DFT results

TASK predicts that near-interfacial V_O defect with one N atom added, a-Al2O3 on a-In3GaZn2O8 (z = 6.7 Å into amorphous In3GaZn2O8, with z = 0 at interface 2) (remark: one site in one model; a metastable level in HSE06; the glass itself may hold the carrier; the defect moves or rebonds away from this site; includes a wider rearrangement of the stack; the same calculation in HSE06 missed its lab check) has a thermodynamic transition level ε(+3/+2) relative to the valence band maximum of amorphous In3GaZn2O8 of 0.53 eV.